Simulation summary

We ran r2SCAN+rVV10 on Sn<sub>2</sub>PtSeS<sub>5</sub> (#8) and found that its average distance between Se and its 3 nearest neighbours is 2.622 Å and its average distance between S and its 3 nearest neighbours is 2.513 Å.

When Hf<sub>2</sub>PtSeS<sub>3</sub>Te<sub>2</sub> (#8) is calculated with r2SCAN+D3(BJ), the average distance between Se and its 3 nearest neighbours is 2.631 Å and the average distance between S and its 3 nearest neighbours is 2.484 Å.

When SnGe<sub>3</sub>Se<sub>3</sub>Te (#6) is calculated with r2SCAN+rVV10, the average distance between Se and its 3 nearest neighbours is 2.604 Å.

We ran r²SCAN on Ba₂Cu₂STeSe (Cm, monoclinic) and found that its average distance between Se and its 3 nearest neighbours is 2.539 Å and its average distance between Te and its 3 nearest neighbours is 2.695 Å.

We ran r2SCAN+D3(BJ) on Ti2TeSe5 (Pm) and found that its average distance between Se and its 3 nearest neighbours is 2.594 Å and its average distance between Te and its 3 nearest neighbours is 2.758 Å.

When In2Ga2SSe3 (Pm) is calculated with r2SCAN+D3(BJ), the average distance between Se and its 3 nearest neighbours is 2.549 Å.

We ran r2SCAN+rVV10 on TaSn3S5Se3 (Pm) and found that its average distance between Se and its 3 nearest neighbours is 2.680 Å.

We ran PBEsol on Pt<sub>3</sub>S<sub>2</sub>SeOTe<sub>2</sub> (#8) and found that its average distance between Se and its 3 nearest neighbours is 2.543 Å and its average distance between O and its 3 nearest neighbours is 2.240 Å.

We ran r²SCAN on Cs<sub>2</sub>KLa<sub>3</sub>Se<sub>6</sub> (#12) and found that its average distance between Se and its 3 nearest neighbours is 3.045 Å.

When ZnInAlSeS<sub>3</sub> (#1) is calculated with HSE06, the average distance between Se and its 3 nearest neighbours is 2.482 Å.

When KCd2InTeSe3 (Cm) is calculated with r²SCAN, the average distance between Se and its 3 nearest neighbours is 2.660 Å and the average distance between Te and its 3 nearest neighbours is 2.862 Å.

We ran r2SCAN+rVV10 on ordered WTe<sub>1.25</sub>Se<sub>0.75</sub> (#8) and found that its average distance between Se and its 3 nearest neighbours is 2.542 Å and its average distance between Te and its 3 nearest neighbours is 2.718 Å.

When BiSb<sub>3</sub>S<sub>4</sub>Se<sub>2</sub> (#8) is calculated with r2SCAN+D3(BJ), the average distance between Se and its 3 nearest neighbours is 2.784 Å.

When NaCu<sub>2</sub>PSe<sub>2</sub>S<sub>2</sub> (#42) is calculated with HSE06, the average distance between Se and its 3 nearest neighbours is 2.386 Å.

We ran r2SCAN+rVV10 on TaSn<sub>3</sub>S<sub>5</sub>Te<sub>2</sub>Se (#6) and found that its average distance between Se and its 3 nearest neighbours is 2.703 Å and its average distance between Te and its 3 nearest neighbours is 2.887 Å.

We ran r²SCAN on Zn<sub>2</sub>SnTeSe<sub>3</sub> (#8) and found that its average distance between Se and its 3 nearest neighbours is 2.509 Å and its average distance between Te and its 3 nearest neighbours is 2.677 Å.